transition-state theory on optB88-vdW//r²SCAN+rVV10 gives WF6 adsorbed on a full inhibitor layer of aniline (bound by aniline + OH* → C6H6N* + H2O; 4.5 per nm²), less one molecule per cell, on amorphous Al2O3 with 7.2 OH/nm² (1.11 nm² slab cell, gas phase at 10 Pa) (remark: not checked against measurements; one patch of a glass that a learned potential made; the slab has a lower form; with estimated vibrations) a log10(equilibrium coverage) of the molecularly adsorbed species at 400 °C, as a fraction of sites and with reactions neglected of -8.3.

transition-state theory on optB88-vdW//r²SCAN+rVV10 predicts that MoO2Cl2 adsorbed on a full inhibitor layer of butyltrihydroxysilane (bound by Si(nBu)(OH)3 + H* → SiC4H11O2* + H2O; 2.8 per nm²), less one molecule per cell, on amorphous SiO2 with 4.1 OH/nm² (1.45 nm² slab cell, gas phase at 10 Pa) (remark: not checked against measurements; one patch of a glass that a learned potential made; the slab has a lower form; with estimated vibrations) has a log10(equilibrium coverage) of the molecularly adsorbed species at 400 °C, as a fraction of sites and with reactions neglected of -6.4.

transition-state theory on r²SCAN+rVV10 gives benzenethiol adsorbed on bare W(110) (1.13 nm² cell, gas at 10 Pa) a log10(equilibrium coverage) of the molecularly adsorbed species at 250 °C, as a fraction of sites and with reactions neglected of 0.0.

transition-state theory on optB88-vdW//r²SCAN+rVV10 predicts that tricarbonyl(trimethylenemethane)ruthenium adsorbed on a full inhibitor layer of hexafluoroacetylacetone (enol) (bound by Hhfac + NH2* → C5HO2F6* + NH3; 1.7 per nm²) on amorphous Si3N4 with 4.3 NH2 and 4.3 NH per nm² (1.16 nm² cell, gas at 10 Pa) (remark: not checked against measurements; one patch of a glass that a learned potential made; the slab has a lower form; with estimated vibrations) has a log10(equilibrium coverage) of the molecularly adsorbed species at 250 °C, as a fraction of sites and with reactions neglected of -7.9.

transition-state theory on rev-vdW-DF2//r²SCAN+rVV10 predicts that tetrakis(dimethylamido)hafnium adsorbed on a full inhibitor layer of iodoethane (bound by EtI → C2H5* + I*; 2.7 per nm²), less one molecule per cell, on bare Cu(111) (1.48 nm² cell, gas at 10 Pa) (remark: not checked against measurements; with estimated vibrations) has a log10(equilibrium coverage) of the molecularly adsorbed species at 250 °C, as a fraction of sites and with reactions neglected of -7.3.

transition-state theory on optB88-vdW//r²SCAN+rVV10 gives tetrakis(dimethylamido)hafnium adsorbed on a full inhibitor layer of 3-hexyne (bound by hexyne + H* → C6H11*; 2.7 per nm²), less one molecule per cell, on amorphous TiO2 with 4.1 OH/nm² (1.46 nm² slab cell, gas phase at 10 Pa) (remark: not checked against measurements; it binds more strongly between the inhibitors; one patch of a glass that a learned potential made; rates may be too high at low temperature; with estimated vibrations) a log10(equilibrium coverage) of the molecularly adsorbed species at 250 °C, as a fraction of sites and with reactions neglected of -5.2.

transition-state theory on r²SCAN+rVV10 gives tetrakis(ethylmethylamido)hafnium adsorbed on a full inhibitor layer of (dimethylamino)trimethylsilane (bound by SiMe3(NMe2) + H* → SiC3H9* + C2H7N; 2.5 per nm²), less one molecule per cell, on amorphous HfO2 with 6.7 OH/nm² (1.19 nm² slab cell, gas phase at 10 Pa) (remark: not checked against measurements; crowded by its periodic images; one patch of a glass that a learned potential made; with estimated vibrations) a log10(equilibrium coverage) of the molecularly adsorbed species at 250 °C, as a fraction of sites and with reactions neglected of -5.8.

transition-state theory on r²SCAN+rVV10 predicts that tetrakis(dimethylamido)hafnium adsorbed on a full inhibitor layer of HCOOH (bound by HCOOH → CHO2* + ½ H2; 7.6 per nm²), less one molecule per cell, on bare Ru(0001) (1.57 nm² cell, gas at 10 Pa) (remark: not checked against measurements; with estimated vibrations) has a log10(equilibrium coverage) of the molecularly adsorbed species at 250 °C, as a fraction of sites and with reactions neglected of -6.9.

transition-state theory on r²SCAN+rVV10 gives Mo(C6H6)2 adsorbed on 2×1-reconstructed Si(100) with both atoms of each dimer terminated by one H apiece (1.18 nm² slab cell, gas phase at 10 Pa) (remark: not checked against measurements; a structure isn't fully relaxed) a log10(equilibrium coverage) of the molecularly adsorbed species at 250 °C, as a fraction of sites and with reactions neglected of -7.5.

transition-state theory on optB88-vdW//r²SCAN+rVV10 predicts that MoCl5 adsorbed on a full inhibitor layer of trimethoxy(phenyl)silane (bound by SiPh(OMe)3 → SiC9H13O3* + ½ H2; 1.3 per nm²), less one molecule per cell, on clean Mo(110) (1.54 nm² slab cell, gas phase at 10 Pa) (remark: not checked against measurements; a better pose may have been missed; the adsorbed precursor is ionized, so this holds only at about one per cell; with estimated vibrations) has a log10(equilibrium coverage) of the molecularly adsorbed species at 400 °C, as a fraction of sites and with reactions neglected of -4.9.

transition-state theory on HSE06-D3(BJ)//r²SCAN+rVV10 gives H2 adsorbed on a full inhibitor layer of butanethiol (bound by BuSH + OH* → C4H9S* + H2O; 3.0 per nm²) on m-ZrO2(-111) hydroxylated with 4.5 bridging OH nm⁻² (1.33 nm² slab cell, gas phase at 10 Pa) (remark: r2SCAN+rVV10 missed its lab check on layers' densities and losses; the reference surface relaxed to a lower form) a log10(equilibrium coverage) of the molecularly adsorbed species at 250 °C, as a fraction of sites and with reactions neglected of -9.3.

transition-state theory on optB88-vdW//r²SCAN+rVV10 predicts that tricarbonyl(trimethylenemethane)ruthenium adsorbed on a full inhibitor layer of (dimethylamino)trimethylsilane (bound by SiMe3(NMe2) + H* → SiC3H9* + C2H7N; 2.7 per nm²) on model native oxide of Mo: a-MoO3, 4.1 OH nm⁻² (1.46 nm² slab cell, gas phase at 10 Pa) (remark: not checked against measurements; one patch of a glass that a learned potential made; with estimated vibrations) has a log10(equilibrium coverage) of the molecularly adsorbed species at 250 °C, as a fraction of sites and with reactions neglected of -7.9.

transition-state theory on rev-vdW-DF2//r²SCAN+rVV10 gives bis(ethylcyclopentadienyl)ruthenium adsorbed on amorphous Ta2O5 with 4.7 OH/nm² (1.27 nm² slab cell, gas phase at 10 Pa) (remark: not checked against measurements; one patch of a glass that a learned potential made; the slab has a lower form) a log10(equilibrium coverage) of the molecularly adsorbed species at 250 °C, as a fraction of sites and with reactions neglected of -3.3.

transition-state theory on r²SCAN+rVV10 predicts that MoCl5 adsorbed on a full inhibitor layer of butylphosphonic acid (bound by BuPO3H2 → PC4H10O3* + H*; 3.8 per nm²), less one molecule per cell, on pristine C54-TiSi2(001) (1.57 nm² slab cell, gas phase at 10 Pa) (remark: not checked against measurements; the adsorbed precursor is ionized, so this holds only at about one per cell; the slab has a lower form; with estimated vibrations) has a log10(equilibrium coverage) of the molecularly adsorbed species at 400 °C, as a fraction of sites and with reactions neglected of 0.0.

transition-state theory on optB88-vdW//r²SCAN+rVV10 gives MoCl5 adsorbed on a full inhibitor layer of methanethiol (bound by MeSH → CH3S* + ½ H2; 6.2 per nm²), less one molecule per cell, on clean TiN(100) (1.78 nm² slab cell, gas phase at 10 Pa) (remark: not checked against measurements; it binds more strongly between the inhibitors; its electronic state is in doubt; the adsorbed precursor is ionized, so this holds only at about one per cell; with estimated vibrations) a log10(equilibrium coverage) of the molecularly adsorbed species at 400 °C, as a fraction of sites and with reactions neglected of -3.7.